We ran hybrid DFT (HSE06) on Pb2SnCGe2 (I-4m2, No. 119) and found that its lowest zone-centre optic mode frequency (negative when imaginary) is 41.41 cm^-1. When Mn2GaC (P63/mmc) (on the lattice of Mo2GaC) is calculated with DFT-PBEsol, the lowest zone-centre optic mode frequency (negative when imaginary) is 55.13 cm^-1.